Computed values

tetragonal Ru2NiCuAl2 (P4mm, tetragonal), external pressure of 20 GPa by DFT (r2SCAN) -> computed E_gap 0.00 eV
triclinic C6H2B2Cl2Se4 (P-1, triclinic) by HSE06+D3(BJ) -> computed E_gap 3.89 eV
MgMnSe2 (P4/mmm), at 2.5 GPa by hybrid DFT (HSE06) (remark: not the ground state; doubtful) -> computed E_gap 1.01 eV
orthorhombic TaCoPtAl5 (Pmm2, orthorhombic), at the lattice parameters of TaCoNiAl5 by r²SCAN+rVV10 -> computed E_gap 0.00 eV